First-principles data

Li5S2Cl (Imm2, no. 44) was studied in r²SCAN, where its formation energy equals -1.61 eV/atom.